HSE06 at r²SCAN's lattice predicts that the Sn(Ga)–Hᵢ pair in wurtzite gallium mononitride (q = 0, point group Cs) has a H-Sn bond distance at the defect in the 72-site cell with one k-point of 1.825 angstrom.